According to vdW-DF-C09, WMoO4 (P-6m2) has a formation energy per atom of -2.19 eV atom⁻¹. According to PBE+U, MgFeCr₄O₈ (No. 44) has a formation energy per atom of -2.40 eV atom⁻¹. According to PET-OMAD-S (machine-learned potential), MgSiN₂ (No. 160) has a formation energy per atom of -0.96 eV atom⁻¹. At the PBEsol level, Ti₂V₂Si₃Ge (No. 25) shows a formation energy per atom of -0.44 eV atom⁻¹. According to PBEsol, TaPbS₂ (No. 194) has a formation energy per atom of -0.94 eV atom⁻¹. According to PET-MAD-S 1.6 (machine-learned potential), Mo₂NbN₃ (No. 164) has a formation energy per atom of -0.47 eV atom⁻¹. At the r2SCAN level, Fe₄O₅ (No. 63) (remark: doubtful) shows a formation energy per atom of -1.46 eV atom⁻¹. According to r2SCAN, ZrIrSi2 (Pmn21) (remark: doubtful: it includes the strain energy of another functional's geometry) has a formation energy per atom of -0.75 eV atom⁻¹.